Simulation summary

crystal & theory & remark & log10 of the forward rate constant in s⁻¹ (200 °C) & log10 of the forward rate constant in s⁻¹ (300 °C) & log10 of the forward rate constant in s⁻¹ (400 °C) & log10 of the backward rate constant in s⁻¹ (300 °C, per site at unit coverages) \\
\hline
elementary step Al(CH3)Cl* + * → Al(CH3)* + Cl* on Ru(0001) & harmonic transition-state theory on r2SCAN+rVV10//rev-vdW-DF2 & the same calculation in rev-vdW-DF2 missed its lab check on barriers & 12.3 & 12.3 & 12.3 & 8.5 \\